TaO(PO4) (P41) | r²SCAN | ρ 5.39 g/cm³ | energy relative to the most stable decomposition products 45 meV/atom | cohesive energy (E_coh) 6.42 eV atom⁻¹
ScOI (Pmmn) | r2SCAN+rVV10 | magnetization M 0.0 μB/atom
BiCa (P63/mmc) | GGA-PBEsol | smallest principal value of the phonon-limited resistivity tensor at 300 K 8.03 μΩ·cm | ratio of the resistivity along the least conductive direction to that along the most conductive 14.10 | phonon contribution to the electrical resistivity at 77 K (Ziman formula) 4.31 μΩ·cm | temperature coefficient of resistivity (TCR) due to electron-phonon scattering at 300 K 0.35 % per K | Drude scattering time τ at 300 K 10.6 fs | ħω_p (PBEsol) 4.68 eV
Pb4In4Ba (I4/mmm) | r²SCAN | formation energy per atom -0.2 eV atom⁻¹